C8H7EuO9S (P-1)
functional: r2SCAN+rVV10
Pugh's ratio B/G: 2.33
longitudinal sound velocity v_L: 4.51 km/s
transverse wave speed c_T: 2.36 km/s
mean sound speed: 2.63 km/s
Debye characteristic temperature: 357 K
minimum lattice thermal conductivity: 1.1 W/(m·K)

LiY(CN2)2 (Pbcn)
functional: DFT-r2SCAN
V/N: 13.1 Å3/atom